* ZrTaLaOx glass (Zr:Ta:La = 42:34:24): DFT-r2SCAN (remark: a learned potential made the glass) static dielectric constant ε0 22.092
* Ge–Sb–Te–Se glass (6 at.% Ge, 11 at.% Sb, 10 at.% Te and 73 at.% Se): DFT-r2SCAN (remark: a learned potential made the glass) static dielectric constant ε0 17.311
* amorphous Nb76Ti24 oxide: DFT-r2SCAN (remark: a learned potential made the glass) static dielectric constant ε0 25.035
* amorphous B69Si22Ge9 oxide: DFT-r2SCAN (remark: a learned potential made the glass) static dielectric constant ε0 3.596
* amorphous Al43Ge29P19Si9 oxide: DFT-r2SCAN (remark: a learned potential made the glass) static dielectric constant ε0 6.343
* amorphous Ta43Y35Hf22 oxide: DFT-r2SCAN (remark: a learned potential made the glass) static dielectric constant ε0 20.407
* HfAlSrOx glass (Hf:Al:Sr = 53:36:11): DFT-r2SCAN (remark: a learned potential made the glass) static dielectric constant ε0 14.562
* amorphous Ge14Se50Te36: r2SCAN+rVV10 (remark: a learned potential made the glass) static dielectric constant ε0 18.6
* amorphous Si92Al8 oxynitride with 30% N: DFT-r2SCAN (remark: a learned potential made the glass) static dielectric constant ε0 5.392
* HfTaOx glass (Hf:Ta = 51:49): DFT-r2SCAN (remark: a learned potential made the glass) static dielectric constant ε0 19.097
* ZnTeOx glass (Zn:Te = 16:84): DFT-r2SCAN (remark: a learned potential made the glass) static dielectric constant ε0 21.440
* SnInHfOx glass (Sn:In:Hf = 53:28:19): DFT-r2SCAN (remark: a learned potential made the glass) static dielectric constant ε0 16.229